Computed values

SnGeO4 in Cmmm / SevenNet-0+D3(BJ) (machine-learned potential) / enthalpy of formation -1.7 eV atom⁻¹
Pt12CuNi2 in I4/m / SevenNet-0 (machine-learned potential) / enthalpy of formation 0.0 eV atom⁻¹
Ti3S4Te2 in P-3m1, on the lattice of Hf3S4Te2 / r2SCAN+D3(BJ) / ⟨d_NN⟩ 2.543 Å / mean first-shell distance at the Ti site 2.468 Å
CuV2Si2 in P4/mbm / PBEsol+SOC / density of states N(E) averaged over approximately E_F ± 0.2 eV 1.083 states/eV per atom